A neutral Si vacancy (site 5 of 8) in SiGe (R3m) (48-atom cell, Si-rich) was studied in r²SCAN (remark: doubtful), where its energy of formation equals 3.06 eV.
A neutral Ni-on-Pt antisite (site 2 of 2) in MnFePt2Ni12 (P4/mmm) (32-atom cell, from the pure elements) was studied in MACE-MPA-0 (machine-learned potential), where its energy of formation equals 0.17 eV.